Computed values

an isolated pair of neutral Fe and Lu atoms, lowest electronic state found, spin-unrestricted; scalar-relativistic r2SCAN; net number of unpaired spins (0.3 Å apart) 3; net number of unpaired spins (0.35 Å apart) 3; net number of unpaired spins (0.4 Å apart) 3; net number of unpaired spins (0.45 Å apart) 1; net number of unpaired spins (0.5 Å apart) 1; net number of unpaired spins (0.6 Å apart) 1
an isolated pair of neutral Cl and Ta atoms, lowest electronic state found, spin-unrestricted; scalar-relativistic ωB97M-V (remark: unlike r2SCAN's); net number of unpaired spins (1.8 Å apart) 2; net number of unpaired spins (2 Å apart) 2
isolated neutral Y–La atom pair, for the lowest-energy unrestricted determinant found; scalar-relativistic r2SCAN; net number of unpaired spins (0.8 Å apart) 2; net number of unpaired spins (0.9 Å apart) 2; net number of unpaired spins (1 Å apart) 2; net number of unpaired spins (1.1 Å apart) 2; net number of unpaired spins (1.2 Å apart) 2; net number of unpaired spins (1.3 Å apart) 4
isolated neutral Sc–Rh atom pair, for the lowest-energy unrestricted determinant found; scalar-relativistic r2SCAN; net number of unpaired spins (0.8 Å apart) 0.00; net number of unpaired spins (0.9 Å apart) 0.00; net number of unpaired spins (1 Å apart) 0.00; net number of unpaired spins (1.1 Å apart) 0.00; net number of unpaired spins (1.2 Å apart) 0.00; net number of unpaired spins (1.3 Å apart) 0.00
isolated neutral B–Sn atom pair, for the lowest-energy unrestricted determinant found; scalar-relativistic Hartree-Fock (remark: unlike r2SCAN's); net number of unpaired spins (1.6 Å apart) 3
an isolated pair of neutral P and Pb atoms, lowest electronic state found, spin-unrestricted; scalar-relativistic r2SCAN; net number of unpaired spins (2.2 Å apart) 1
isolated neutral Ni–Os atom pair, for the lowest-energy unrestricted determinant found; scalar-relativistic MP2 (remark: unlike r2SCAN's); net number of unpaired spins (1.5 Å apart) 0.00
isolated neutral As–Re atom pair, for the lowest-energy unrestricted determinant found; scalar-relativistic MP2 (remark: unlike r2SCAN's); net number of unpaired spins (1.4 Å apart) 2; net number of unpaired spins (1.5 Å apart) 2; net number of unpaired spins (1.6 Å apart) 2; net number of unpaired spins (2 Å apart) 0.00; net number of unpaired spins (2.2 Å apart) 0.00
isolated neutral Cr–Zr atom pair, for the lowest-energy unrestricted determinant found; scalar-relativistic LDA (remark: unlike r2SCAN's); net number of unpaired spins (1.5 Å apart) 0.00
isolated neutral He–V atom pair, for the lowest-energy unrestricted determinant found; scalar-relativistic r2SCAN; net number of unpaired spins (0.05 Å apart) 5; net number of unpaired spins (0.07 Å apart) 5; net number of unpaired spins (0.1 Å apart) 5; net number of unpaired spins (0.125 Å apart) 5; net number of unpaired spins (0.15 Å apart) 5; net number of unpaired spins (0.2 Å apart) 5
isolated neutral B–Si atom pair, for the lowest-energy unrestricted determinant found; scalar-relativistic Hartree-Fock (remark: unlike r2SCAN's); net number of unpaired spins (1.4 Å apart) 3
isolated neutral S–Pb atom pair, for the lowest-energy unrestricted determinant found; scalar-relativistic r2SCAN; net number of unpaired spins (0.7 Å apart) 0.00; net number of unpaired spins (0.8 Å apart) 0.00; net number of unpaired spins (0.9 Å apart) 0.00; net number of unpaired spins (1 Å apart) 0.00; net number of unpaired spins (1.1 Å apart) 0.00; net number of unpaired spins (1.2 Å apart) 0.00